## Cu(C2H8N2)3²⁺ (aq), octahedral, doublet, ligand bound by 6 amine N; ligand, in any protonation state: ethylenediamine
B3LYP-D4/C-PCM with no outer waters results
shortest bond length from Cu to the ligand's amine N: 2.080 Å
longest bond length from Cu to the ligand's amine N: 2.439 Å

## hydroxylated (111) surface of bixbyite-type In2O3 with a bridging OH coverage of 3.4 nm⁻², surface O atom (bonded to H and In, and to In of the adsorbate; 0.8 Å above the adsorbate-free surface's top heavy atom) beside the adsorbed product of the step O-InMe2* + H2O → O-InMe(OH)* + CH4 (earlier: InMe3 binds at O-H and loses Me as CH4), coverage 0.56 per nm²
HSE06 ΔSCF on r2SCAN+rVV10 geometries results
remark: its lab check passed, but had no case like this; the product may have lower forms
core-level O 1s binding energy (from the vacuum level of the adsorbate-free surface, calibrated to one measured line): 535.82 eV
core-level O 1s binding-energy shift (relative to the substrate's own line): 1.99 eV

## interstitial Y in organosilicate glass (SiCOH) where methyl groups number one-third of the Si atoms, Fermi level at mid-gap
DD-PBE0 on r2SCAN geometries results
remark: not checked against measurements; the glass is a bond-switching model; a higher charge may be more stable
most stable charge state: 1 e

## HZO (Pc), Y-vacancy pair (Y_Zr–V_O), on the O site with 1 Hf + 2 Zr neighbours at a mean 2.11 Å, net spin 1 μB at charge -2 and 0 μB at charge -3
HISS results
remark: one charge is never the lowest (negative U); the pair isn't bound at some charges; the host also self-traps holes; such values missed their lab check
emission width at 0 K (hole capture at charge -3): 0.45 eV

## single Ta adatom supported on a MoTe2 monolayer sheet
r2SCAN+rVV10 results
remark: the program warned about an electronic state
distance to the nearest Te atom (at the easiest hop's saddle): 2.67 Å
height above the clean surface's outermost atom (at the easiest hop's saddle): 1.85 Å
Bader charge (at the easiest hop's saddle): 0.53 e
magnitude of its Hirshfeld spin moment (at the easiest hop's saddle): 3.30 μB

## α-cristobalite SiO2(101) with 4.9 single silanols per nm², etch step (*CH2)(*O)2SiF + H(g) → (*CH2)(*O)SiHF + *O• (H• breaking the Si-O back bond, from the Si side; CH2 in place of one of the site's O neighbours), 1.63 nm² cell
r2SCAN+rVV10 results
remark: the saddle may be that of another motion
zero-point correction to the activation barrier (from the adsorbed state): 0.12 eV
zero-point correction to the transition-state energy (relative to the separated reactants): 0.16 eV

## molybdenum mononitride (Pnma), Mg diffusing by the vacancy mechanism, on Mo's site, paired with a vacancy of Mo, axes b < c < a
optB86b-vdW on r2SCAN geometries results
remark: not checked against measurements; the perfect host can distort, which makes this less sure; a structure wasn't relaxed in its final electronic state; activation energies built on it missed their lab check
migration barrier (along [010]): 3.08 eV
upper bound on the migration barrier (within the (100) plane): 3.22 eV
upper bound on the migration barrier (in all three dimensions): 3.65 eV
top of the highest hop in which the guest moves (above the lowest guest-vacancy pair): 1.52 eV

## hydroxyl-covered monoclinic ZrO2(-111) with a bridging OH density of 4.5 × 10¹⁴ cm⁻², surface Zr atom (bonded to 6 O, and to Cl of the adsorbate; 1.6 Å below the adsorbate-free surface's top heavy atom; one of 2 alike) beside the adsorbed product of the step O-H* + BCl3 → O-BCl2* + HCl, coverage 0.75 per nm²
HSE06 ΔSCF on r2SCAN+rVV10 geometries results
remark: its lab check passed, but had no case like this; the product may have lower forms; less sure for a transition metal in a compound
core-level Zr 3d5/2 binding-energy shift (relative to the substrate's own line): 0.07 eV